Simulation summary

Al1 N1 V2 (space group #194) by r2SCAN → atomic volume 11.5 Å³/atom
KAg3ZrSeS3 (space group R3m) by evGW0@PBEsol → calculated bandgap energy 2.29 eV
Mg1 O6 S1 Sr2 (space group #225), Ag_Mg, 1 in 4 by r2SCAN (remark: doubtful) → total spin magnetic moment of the cell 0.318 μ_B, maximum local spin moment 0.100 μ_B
Ag1 Ga1 Sc1 (space group #71), (100) surface, 6.7 Å film by r2SCAN → surface energy per unit area 1.46 J/m^2
Br5 Cs3 Fe1 (space group #140), Se_Br (next to 1 Fe), 1 in 20 by r2SCAN → ΔE_sub 1.31 eV
MoVS3Te (space group P-6m2) by r²SCAN+D3(BJ) → D(E) averaged from about 0.4 eV below to about 0.4 eV above E_F 0.326 states/eV per atom, spin polarization near E_F -26.07 %, maximum local spin moment 0.970 μ_B
B2 Ca1 Co3 (space group #191), neutral Vac_B, 36-atom cell by HISS → D(E) averaged from about 0.4 eV below to about 0.4 eV above E_F 0.230 states/eV per atom
Ba2Sn3O8 (space group C2/m), (110) surface, 11.4 Å film by optPBE-vdW → IP 5.13 eV
Ta1 Zn3 (space group #194), (101̄1) surface, 9.4 Å film by r²SCAN+SOC → D(E) averaged from about 0.2 eV below to about 0.2 eV above E_F 0.569 states/eV per atom
Ag5 Al2 (space group #166), (101̄1) surface, 10.0 Å film by r2SCAN (remark: doubtful: the cells may differ in a second way, such as a distortion that only some of them made, so their differences needn't come from the stated change) → surface energy per unit area 0.98 J/m^2
Ge1 Ni1 V1 (space group #62), (001) surface, 10.5 Å film by LDA (VWN) → D(E) averaged from about 0.2 eV below to about 0.2 eV above E_F 0.875 states/eV per atom
In2TaNbN4 (space group P-6m2) by WC (remark: doubtful: it includes the strain energy of another functional's geometry) → E_f -0.42 eV per atom
Bi2 Fe1 (space group #140), (101) surface, 10.9 Å film by r2SCAN → D(E) averaged from about 0.2 eV below to about 0.2 eV above E_F 0.620 states/eV per atom, spin polarization near E_F -28.15 %, maximum local spin moment 2.856 μ_B
Co2 Pt1 Ti1 (space group #131), neutral Vac_Co (site 2 of 2), 32-atom cell by PBEsol → average outward displacement of the defect's nearest neighbors -0.005 angstrom, maximum host-atom displacement Δr_max 0.046 angstrom
MgZrPtAg (space group F-43m), (110) surface, 9.3 Å film by BLYP → workfunction 3.62 eV
K2AuBr4 (space group P4/mmm), Rb substituting for K, 1 in 8 by PBEsol → D(E) averaged from about 0.4 eV below to about 0.4 eV above E_F 0.295 states/eV per atom